Formula  Space group  System  Theory  Remark  Result  experiment
triclinic FO4RbS  P-1  Cl_O (site 4 of 4), substitution level 1/16  r2SCAN+rVV10  -  theoretical largest E_g near the Fermi energy 1.868 eV; theoretical HOMO-LUMO gap 1.525 eV  -
weberite-type La3NbO7  Pnma  Sr_La (6-fold site), substitution level 1/12  HSE  -  theoretical largest E_g near the Fermi energy 2.604 eV; theoretical HOMO-LUMO gap 1.852 eV; maximum atom-resolved spin moment 0.477 μB  undoped La3NbO7 (phase not stated): band gap 3.9 eV (powder)
tetragonal BeCu2Se4Sn  I-4  Pb_Sn, substitution level 1/4  revPBE0  doubtful  theoretical largest E_g near the Fermi energy 1.200 eV  -
tetragonal NiO6Ta2  P4_2/mnm  C_Ni, substitution level 1/4  r2SCAN+rVV10  -  theoretical largest E_g near the Fermi energy 2.487 eV; theoretical HOMO-LUMO gap 2.487 eV  -
tetragonal GeO8Zr3  I-42m  P_Ge, substitution level 1/4  HSE  -  theoretical largest E_g near the Fermi energy 5.141 eV; theoretical HOMO-LUMO gap 0.000 eV; total magnetization of the cell 1 μB; maximum atom-resolved spin moment 0.328 μB  -
hexagonal GaO3Y  P6_3cm  In_Ga, substitution level 1/6  HSE  -  theoretical largest E_g near the Fermi energy 4.516 eV; theoretical HOMO-LUMO gap 4.516 eV  -
hexagonal CrLiO4Rb  P6_3  Zn_Li, substitution level 1/6  DFT-LDA  -  theoretical largest E_g near the Fermi energy 2.860 eV; theoretical HOMO-LUMO gap 0.000 eV  -
bixbyite In2O3  Ia-3  Bi substituting for In (site 1 of 2), 1 in 16  GGA-PBEsol  -  theoretical largest E_g near the Fermi energy 1.038 eV; theoretical HOMO-LUMO gap 1.038 eV  undoped In2O3 (Ia-3): band gap 2.61 eV (indirect)
Ca2Al2O5  Ima2  -  HSE  -  theoretical largest E_g near the Fermi energy 5.325 eV; theoretical HOMO-LUMO gap 5.325 eV  -
orthorhombic MgO2Zn  C222  V_Zn[0] (site 1 of 2), simulation box of 24 atoms  HSE  -  theoretical largest E_g near the Fermi energy 1.533 eV; theoretical HOMO-LUMO gap 1.533 eV; total magnetization of the cell 2 μB; maximum atom-resolved spin moment 0.477 μB  Mg0.5Zn0.5O (alloy): band gap 4.5 eV (film)
tetragonal CdHg3Te4  P-4m2  V_Hg[0] (site 2 of 2), simulation box of 32 atoms  r²SCAN  -  theoretical largest E_g near the Fermi energy 0.223 eV; theoretical HOMO-LUMO gap 0.000 eV  -
BeCd4S5  I-4  -  GAM  -  theoretical largest E_g near the Fermi energy 1.795 eV; theoretical HOMO-LUMO gap 1.795 eV  -